Simulation summary

[r²SCAN+rVV10] Ba2ZnAsN (P21/m): rms displacement at 298 K (Ba, a) = 0.104 Å, rms displacement at 298 K (Ba, b) = 0.100 Å, rms displacement at 298 K (Ba, c) = 0.100 Å, rms displacement at 298 K (Zn, a) = 0.093 Å, rms displacement at 298 K (Zn, b) = 0.101 Å, rms displacement at 298 K (Zn, c) = 0.108 Å
[r²SCAN+rVV10] KPrTe₄ (#125): rms displacement at 298 K (K, c) = 0.135 Å, rms displacement at 298 K (K, perpendicular to c) = 0.165 Å, rms displacement at 298 K (Pr, c) = 0.128 Å, rms displacement at 298 K (Pr, perpendicular to c) = 0.102 Å, rms displacement at 298 K (Te, c) = 0.136 Å, rms displacement at 298 K (Te, perpendicular to c) = 0.114 Å